DFT results

ScTi₂N₃ (space group No. 164), spin-orbit: if heavy by r²SCAN with the coupling to phonons -> linear specific heat coefficient γ_el (r2SCAN, incl. any SOC correction) 6.97 mJ/(mol K²)
YZr₂Ru₃ (space group No. 123) by r²SCAN with the coupling to phonons -> linear specific heat coefficient γ_el (r2SCAN, incl. any SOC correction) 4.65 mJ/(mol K²)
Sc₄TiN₅ (space group No. 87), spin-orbit: if heavy by r²SCAN with the coupling to phonons -> linear specific heat coefficient γ_el (r2SCAN, incl. any SOC correction) 5.35 mJ/(mol K²)
Ca₃Pd₄Ge₄ (space group No. 71), spin-orbit: if heavy by r²SCAN with the coupling to phonons -> linear specific heat coefficient γ_el (r2SCAN, incl. any SOC correction) 15.24 mJ/(mol K²)